DFT results

We ran DFT (LDA) on P42/nmc-phase Hf0.5Zr0.5O2 whose cation sites are 3.12% Mg and whose O sites are 1.56% vacant, the vacancies compensating the dopant (epitaxial constraint: polar phase (001), biaxial strain -2%, orientation of lowest energy for this phase, 1 SQS, Zr16Hf15MgO63) (remark: not checked against measurements) and found that its mean high-frequency relative permittivity is 5.34.
We ran hybrid DFT (HSE06) on lanthanum and titanium co-doped monoclinic Hf0.5Zr0.5O2 (P21/c) on 6.25% and 3.12% of cation sites respectively, with 1.56% of O sites vacant for charge compensation (relaxed lattice parameters and positions (zero stress), one Zr15Hf14La2TiO63 SQS, no configurational averaging) (remark: not checked against measurements) and found that its mean high-frequency relative permittivity is 4.38.
We ran r²SCAN+rVV10 on polar orthorhombic (Pca21) HfO2 with Sc on 6.25% of the cation sites and Ta on 6.25% of the cation sites (stress-free, one quasi-random Hf28Sc2Ta2O64 cell) (remark: not checked against measurements) and found that its mean high-frequency relative permittivity is 4.80.
We ran r²SCAN+rVV10 on P42/nmc-phase HfO2 whose cation sites are 3.12% Mg and whose O sites are 1.56% vacant, the vacancies compensating the dopant (epitaxial constraint: polar phase (001), biaxial strain -1%, orientation of lowest energy for this phase, 1 SQS, Hf31MgO63) (remark: not checked against measurements; the tetragonal cell is distorted, and is tetragonal only on average) and found that its mean high-frequency relative permittivity is 4.67.
When P42/nmc-phase HfO2 whose cation sites are 3.12% Ca and whose O sites are 1.56% vacant, the vacancies compensating the dopant (epitaxial constraint: polar phase (001), biaxial strain -1%, orientation of lowest energy for this phase, 1 SQS, Hf31CaO63) is calculated with DFT (LDA) (remark: not checked against measurements), the mean high-frequency relative permittivity is 5.15.
When P42/nmc-phase Hf0.5Zr0.5O2 whose cation sites are 6.25% Al and whose O sites are 1.56% vacant, the vacancies compensating the dopant (epitaxial constraint: polar phase (001), biaxial strain -2%, orientation of lowest energy for this phase, 1 SQS, Hf15Zr15Al2O63) is calculated with r²SCAN+rVV10 (remark: not checked against measurements), the mean high-frequency relative permittivity is 4.84.
We ran DFT (r2SCAN) on P42/nmc-phase HfO2 whose cation sites are 6.25% Er and whose O sites are 1.56% vacant, the vacancies compensating the dopant (epitaxial constraint: polar phase (111), biaxial strain 0%, orientation of lowest energy for this phase, 1 SQS, Hf30Er2O63) (remark: not checked against measurements; the tetragonal cell is distorted, and is tetragonal only on average) and found that its mean high-frequency relative permittivity is 4.67.
When monoclinic ZrO2 (P21/c) alloyed with Zn and W at 3.12% and 3.12% of the metal sites, respectively (relaxed lattice parameters and positions (zero stress), one Zr30ZnWO64 SQS, no configurational averaging) is calculated with DFT (LDA) (remark: not checked against measurements), the mean high-frequency relative permittivity is 5.39.
We ran DFT (LDA) on monoclinic (P21/c) Hf0.5Zr0.5O2 with Ta on 6.25% of cation sites and N on 3.12% of anion sites (relaxed lattice parameters and positions (zero stress), one Hf15Zr15Ta2O62N2 SQS, no configurational averaging) (remark: not checked against measurements) and found that its mean high-frequency relative permittivity is 5.31.
When aluminum and scandium co-doped monoclinic Hf0.5Zr0.5O2 (P21/c) on 6.25% and 6.25% of cation sites respectively, with 3.12% of O sites vacant for charge compensation (relaxed lattice parameters and positions (zero stress), one Hf14Zr14Al2Sc2O62 SQS, no configurational averaging) is calculated with r²SCAN+rVV10 (remark: not checked against measurements), the mean high-frequency relative permittivity is 4.60.
We ran DFT (LDA) on tetragonal Hf0.5Zr0.5O2:Ce (P42/nmc, Ce at 9.38% of cations) (relaxed lattice parameters and positions (zero stress), one Zr15Hf14Ce3O64 SQS, no configurational averaging) (remark: not checked against measurements) and found that its mean high-frequency relative permittivity is 5.69.
When polar Pca2₁ Hf0.5Zr0.5O2 with cation-site fractions of 9.38% Ga and 9.38% V (relaxed lattice parameters and positions (zero stress), one Hf13Zr13Ga3V3O64 SQS, no configurational averaging) is calculated with DFT (LDA) (remark: not checked against measurements), the mean high-frequency relative permittivity is 5.72.
We ran DFT (r2SCAN) on Hf0.5Zr0.5O2 (polar orthorhombic Pca2₁) doped with Co on 9.38% of the cation sublattice and charge-balanced by vacancies on 4.69% of O sites (relaxed lattice parameters and positions (zero stress), one Zr15Hf14Co3O61 SQS, no configurational averaging) (remark: not checked against measurements) and found that its mean high-frequency relative permittivity is 4.84.
We ran DFT (LDA) on tetragonal (P42/nmc) HfO2 with Al on 12.5% of the cation sites, Ge on 6.25% of the cation sites and compensating vacancies on 3.12% of the O sites (stress-free, one quasi-random Hf26Al4Ge2O62 cell) (remark: not checked against measurements; the tetragonal cell is distorted, and is tetragonal only on average) and found that its mean high-frequency relative permittivity is 4.86.
When orthorhombic Pca21 ZrO2 in which Al takes 12.5% of the metal sites by filling one adjacent metal plane after another normal to the a axis and 3.12% of the O atoms are removed to balance the charge (unstrained Zr28Al4O62 supercell) is calculated with r²SCAN+rVV10 (remark: not checked against measurements; the polar phase is strongly distorted), the mean high-frequency relative permittivity is 4.81.
When tetragonal HfO2:Ce (P42/nmc, Ce at 18.8% of cations) (relaxed lattice parameters and positions (zero stress), one Hf26Ce6O64 SQS, no configurational averaging) is calculated with hybrid DFT (HSE06) (remark: not checked against measurements; the tetragonal cell is distorted, and is tetragonal only on average), the mean high-frequency relative permittivity is 4.68.
We ran DFT (r2SCAN) on cation–anion codoped Pca2₁ HfO2 (Nb on 6.25% of cation sites, N on 3.12% of anion sites) (relaxed lattice parameters and positions (zero stress), one Hf30Nb2O62N2 SQS, no configurational averaging) (remark: not checked against measurements) and found that its mean high-frequency relative permittivity is 4.92.
When tetragonal (P42/nmc) Hf0.5Zr0.5O2 with La on 6.25% of the cation sites and F on 3.12% of the anion sites (stress-free, one quasi-random Hf15Zr15La2O62F2 cell) is calculated with DFT (r2SCAN) (remark: not checked against measurements; the tetragonal cell is distorted, and is tetragonal only on average), the mean high-frequency relative permittivity is 4.77.
We ran DFT (PBEsol) on t-Hf0.5Zr0.5O2 (P42/nmc) (epitaxial constraint: polar phase (001), biaxial strain -2%, orientation of lowest energy for this phase, 1 SQS, Hf16Zr16O64) (remark: not checked against measurements) and found that its mean high-frequency relative permittivity is 5.39.
When P42/nmc-phase Hf0.5Zr0.5O2 whose cation sites are 3.12% Ca and whose O sites are 1.56% vacant, the vacancies compensating the dopant (epitaxial constraint: polar phase (001), biaxial strain -1%, orientation of lowest energy for this phase, 1 SQS, Zr16Hf15CaO63) is calculated with DFT (LDA) (remark: not checked against measurements), the mean high-frequency relative permittivity is 5.34.
We ran DFT (LDA) on tetragonal (P42/nmc) HfO2 with Y on 6.25% of the cation sites and Ta on 6.25% of the cation sites (clamped to the polar phase's (001) plane at -2% biaxial strain, in its own lowest orientation, one quasi-random Hf28Y2Ta2O64 cell) (remark: not checked against measurements; the tetragonal cell is distorted, and is tetragonal only on average) and found that its mean high-frequency relative permittivity is 5.16.
We ran hybrid DFT (HSE06) on Dy-doped monoclinic ZrO2 (P21/c) with Dy on 12.5% of cation sites and charge-compensating vacancies on 3.12% of O sites (relaxed lattice parameters and positions (zero stress), one Zr28Dy4O62 SQS, no configurational averaging) (remark: not checked against measurements) and found that its mean high-frequency relative permittivity is 4.38.
We ran r²SCAN+rVV10 on P-doped m-Hf0.5Zr0.5O2 (space group P21/c), 12.5% P and 3.12% charge-compensating vacancies on the cation sites (relaxed lattice parameters and positions (zero stress), one Zr14Hf13P4O64 SQS, no configurational averaging) (remark: not checked against measurements) and found that its mean high-frequency relative permittivity is 4.46.
When lanthanum and yttrium co-doped monoclinic Hf0.5Zr0.5O2 (P21/c) on 3.12% and 3.12% of cation sites respectively, with 1.56% of O sites vacant for charge compensation (relaxed lattice parameters and positions (zero stress), one Hf15Zr15LaYO63 SQS, no configurational averaging) is calculated with DFT (LDA) (remark: not checked against measurements), the mean high-frequency relative permittivity is 5.09.